1. bare Rh(111), Hf atom (bonded to 4 Cl, and to 3 Rh of the surface) of intact adsorbed HfCl4, coverage 1.01 per nm²: r²SCAN+rVV10 shortest Hf–Cl bond 2.34 angstrom, largest bond length d(Hf–Cl) 2.51 angstrom, minimum Hf–Rh bond distance to the substrate 2.47 angstrom, longest Hf–Rh bond length to the surface 3.21 angstrom, Δz above the uppermost heavy atom of the adsorbate-free surface 2.3 angstrom